First-principles data

Crystal	Space group	Case	Method	Remark	Formation energy (E$_{F}$ = E$_{g}$/2) [eV]
Ag1 B1 S2	R3c, no. 161	Ag$_\text{i}$ center, at the allowed chemical potentials that minimize its formation energy	r2SCAN with HSE06 band edges	further charges may be stable	1.27
Al2 Ga1 N3	Cm, no. 8	Al$_\text{Ga}$ center, Wyckoff site 2a, (x, y, z) = (0, 0, 0), atomic chemical potentials minimizing the defect formation energy	r2SCAN with HSE06 band edges	Its formation energy is below zero at every Fermi level, so either the crystal takes up this defect in bulk, or a competing phase that would limit it isn't listed	-0.11
S2 Zr1	R-3m, no. 166	O$_\text{S}$ center, Wyckoff position 6c at (0, 0, 0.21), growth conditions giving the defect its lowest formation energy	r2SCAN+rVV10 with HSE06 band edges	-	0.69
CdCON2H4Cl2	P-1	Eu on Cd's site, in equilibrium with the phases into which the crystal would decompose	r2SCAN+rVV10 with HSE06 band edges	-	0.65
TmOI	P4/nmm	interstitial Tm, in the growth that favours it most	r2SCAN+rVV10 with HSE06 band edges	-	1.88
rock-salt PbTe	Fm-3m	La on Pb's site, in the growth that favours it most	r2SCAN+rVV10 with HSE06 band edges	further charges may be stable	-0.06
Ca5(BO3)3F	Cm	interstitial O, in the growth that favours it most	r2SCAN with HSE06 band edges	-	0.87
Ba2 Ge1	Pnma, no. 62	Li$_\text{i}$ center, at the allowed chemical potentials that minimize its formation energy	r2SCAN with HSE06 band edges	-	0.49
double perovskite La$_{2}$MgGeO$_{6}$	-	V$_\text{La}$ center, at the allowed chemical potentials that minimize its formation energy	r2SCAN with HSE06 band edges	-	-0.24
Ag2 Ge1 Hg1 Se2 Te2	C2, no. 5	V$_\text{Se}$ center, at the allowed chemical potentials that minimize its formation energy	r2SCAN+rVV10 with HSE06 band edges	further charges may be stable	0.92
Ag3BiCd2O6	C2/m	In on Cd's site, in equilibrium with the phases into which the crystal would decompose	r2SCAN with HSE06 band edges	further charges may be stable	0.68
Dy3CuGeSe7	P63	Ge vacancy, in the growth that favours it most	r2SCAN with HSE06 band edges	further charges may be stable	3.01